Simulation summary

Compound & Space group & Theory & Result & experimental value \\
\hline
BiInCl6 & C2 & r²SCAN+rVV10 & average volume per atom 28.7 Å³/atom & - \\
pyrite-type PtSb2 & Pa-3 & DFT-r2SCAN & calculated band gap 0.00 eV & band gap = 0.11 eV (pyrite) \\